Calculated properties

Ca2 S3 Se1 Zn2 (space group P3m1) was studied in PET-MAD-S 1.6 (machine-learned potential) (remark: without LO-TO splitting), where its ω_max(Γ) equals 364 cm-1.
Sr3MoO6 (space group P21/c) (+2% biaxial strain in the (100) plane) was studied in r2SCAN meta-GGA, where its volume equals 15.1 Å³ per atom.
Ag1 Hf1 Zr1 (space group I4mm) was studied in N12, where its bulk modulus equals 112 GPa.
Al1 Ca1 Ir1 Sn1 (space group Cmc2_1) (under 2 GPa) was studied in HSE06 hybrid DFT, where its calculated electronic band gap equals 0.00 eV.
Ag1 Au1 Na2 Te2 (space group P-6m2) was studied in HSE06 hybrid DFT, where its calculated electronic band gap equals 0.00 eV.
Mg1 Mn2 N1 P1 (space group Cmcm) was studied in DFT (PBEsol), where its volumetric mass density equals 5.378 g cm⁻³, its mean nearest-neighbour (NN) spacing equals 1.953 angstrom, its unit-cell parameter a equals 3.030 angstrom, its b equals 11.10 angstrom, its lattice parameter c equals 6.579 angstrom and its ⟨d⟩ from the Mg site to its 4 NNs equals 2.253 angstrom.
Within DFT (PBEsol), Ag1 Lu1 Si1 (space group P-62m) is found to have a volume of 18.3 Å³ per atom.
Ag2 Hg5 V1 (space group I4/mmm) was studied in DFT (PBEsol), where its bulk modulus equals 89 GPa.
Ni1 S4 Zr2 (space group Cm) was studied in DFT (PBEsol), where its volume equals 18.6 Å³ per atom.
Within DFT (PBEsol), Sn1 Te4 Y4 (space group C2/m) ((100)-plane biaxial strain: +0.75%) is found to have a density of states within about 0.2 eV of the Fermi energy of 0.160 states/eV per atom, a strain energy per atom of 0.645 meV atom⁻¹ and a mean in-plane stress (negative in compression) of 0.518 GPa.
Au1 Cs4 O2 Rb1 Se1 (space group P4/mmm) was studied in SevenNet-l3i5 (machine-learned potential), where its wavenumber of the lowest-lying optical phonon at the Brillouin zone centre (negative if imaginary) equals -27.85 cm-1.
Ag4 Co3 Ir1 Te8 (space group R-3m) ((0001)-plane biaxial strain: -2%) was studied in DFT (PBEsol), where its density of states within about 0.4 eV of the Fermi energy equals 0.471 states/eV per atom, its strain energy per atom equals 6.608 meV atom⁻¹ and its mean in-plane stress (negative in compression) equals -2.030 GPa.
Within PET-MAD-S 1.6 (machine-learned potential), Al1 In3 N2 P2 (space group Cm) is found to have a volume of 18.7 Å³ per atom.
Within r2SCAN meta-GGA, Ag1 Cu3 (space group Pmmn) is found to have a volume of 13.0 Å³ per atom.
Ti2Ni3 (space group Cmcm) (+3% uniaxial strain along [100]) was studied in r2SCAN meta-GGA, where its volume equals 12.8 Å³ per atom.
Hf1 Ni3 P4 Pd1 Zr2 (space group Pm) was studied in r2SCAN meta-GGA, where its P-site bond distance averaged over the first neighbor shell equals 2.521 angstrom.
Re2Pt2Se5Te3 (space group P3m1) was studied in HSE06 hybrid DFT, where its total magnetic moment per atom equals 0.41 μB/atom.
Within r2SCAN meta-GGA, Br6 Cs1 Ga1 (space group P1) is found to have an E_f of -1.20 eV/atom.
Ga1 Hf4 N2 Ni1 (space group P-6m2) was studied in r2SCAN meta-GGA, where its volume equals 14.7 Å³ per atom.
Sc3Y2Ga2N7 (space group R3m) was studied in r2SCAN meta-GGA, where its calculated electronic band gap equals 0.80 eV.
Ag2SiTe3 (space group Imm2) was studied in r2SCAN meta-GGA, where its E_f equals -0.08 eV/atom.
Cd5 Hg3 S7 Se1 (space group P3m1) was studied in Stillinger-Weber (force field), where its C44 equals 29.92 GPa, its Hill-averaged Poisson ratio equals 0.276, its longitudinal sound velocity vl (polycrystalline) equals 4.211 km/s, its speed of sound (shear waves, polycrystal) equals 2.343 km/s and its Debye temperature (elastic) equals 264.6 K.
Rb2KAg3Sb2 (space group R-3m) (-2% biaxial strain in the (10-10) plane) was studied in HSE06 hybrid DFT, where its calculated electronic band gap equals 1.75 eV.
Within DFT (PBEsol), Li2TlAsS4 (space group I-42m) (+1% biaxial strain in the (100) plane) is found to have a conduction-band effective mass of 1.87 m_0.